Simulation summary

Formula  Symmetry  Method  Result
Ge1 Li1 Zn1  P-6m2  r2SCAN meta-GGA  solar absorption efficiency of a flat surface 49 %; quasi-static Q_LSPR (−ε1/ε2) at 300 nm 0.75; optical reflectance for 300 nm light 67 %; daylight transmittance at a film thickness of 10 nm 16 %; variation of reflectance R with polarisation at 300 nm 1 points
Al1 Mg1 Pt1  F-43m  r2SCAN meta-GGA  solar absorption efficiency of a flat surface 23 %; quasi-static Q_LSPR (−ε1/ε2) at 633 nm 2.03; optical reflectance for 633 nm light 83 %; daylight transmittance at a film thickness of 10 nm 37 %; variation of reflectance R with polarisation at 633 nm 0 points; median-to-maximum ratio of the plasma frequencies along the three principal axes 1